wurtzite ZnO, at 8 GPa by DFT (PBEsol) -> frequency of the lowest Γ-point optical mode (negative values denote imaginary frequencies) 80.78 cm-1, κl,avg (300 K) 40.89 W/mK, basal-plane (⊥ c) lattice thermal conductivity at T = 300 K 37.35 W/mK; vs observed: ZnO (wurtzite, P63mc) at ambient pressure: thermal conductivity = 0.54 W/(cm K) (approximate value), thermal conductivity = 60 W/(m K) (in the basal plane)